First-principles data

Calculations on NaSrTeF (P4/nmm) with r2SCAN meta-GGA yield a formation energy from the elements of -2.46 eV atom⁻¹. With r2SCAN meta-GGA, we obtain for monoclinic BaN₂Ti (P2₁/c, no. 14) a formation energy from the elements of -1.51 eV atom⁻¹. Calculations on monoclinic C₅Hf₆Hg₄ (C2/m, no. 12) with r2SCAN meta-GGA yield a formation energy from the elements of -0.77 eV atom⁻¹. Calculations on monoclinic As₃Cd₂SbSn₂ (C2, no. 5) with r2SCAN+rVV10 yield a formation energy from the elements of -0.14 eV atom⁻¹. With r2SCAN meta-GGA, we obtain for CsSr2Nb3O10 (P4/mmm) a formation energy from the elements of -3.07 eV atom⁻¹. With r2SCAN meta-GGA, we obtain for orthorhombic AlO₄TiV (Imma, no. 74) a formation energy from the elements of -2.97 eV atom⁻¹. With r2SCAN meta-GGA, we obtain for hexagonal Ni₉Re₂W (P6₃/mmc, no. 194) a formation energy from the elements of 0.08 eV atom⁻¹. Calculations on cubic BaPbTe₂ (Fd3̄m, no. 227) with r2SCAN meta-GGA yield a formation energy from the elements of -1.28 eV atom⁻¹. With r2SCAN meta-GGA, we obtain for BaBeO2 (R-3c) a formation energy from the elements of -2.90 eV atom⁻¹. With r2SCANh, we obtain for monoclinic Ba₂₄F₂₄N₇Rh (Cm, no. 8) a formation energy from the elements of -2.86 eV atom⁻¹. Calculations on rhombohedral Ba₃O₂₄Rb₂Si₄Te₄ (R3̄, no. 148) with r2SCAN+rVV10 yield a formation energy from the elements of -2.24 eV atom⁻¹. With r2SCAN meta-GGA, we obtain for rhombohedral HfK₈Nb₇O₂₄ (R3m, no. 160) a formation energy from the elements of -2.77 eV atom⁻¹. With r2SCAN+rVV10, we obtain for tetragonal InNbO₃ (P4mm, no. 99) a formation energy from the elements of -2.23 eV atom⁻¹. With r2SCAN+rVV10, we obtain for monoclinic AsB₃O₆ (C2, no. 5) a formation energy from the elements of -2.25 eV atom⁻¹. Calculations on tetragonal Ba₄Cu₅La₂O₁₄Ta (P4/mbm, no. 127) with DFT (PBEsol) yield a formation energy from the elements of -2.22 eV atom⁻¹. Calculations on tetragonal BePd₄₀Sc₇Sn₈ (I4/mmm, no. 139) with r2SCAN meta-GGA yield a formation energy from the elements of -0.65 eV atom⁻¹.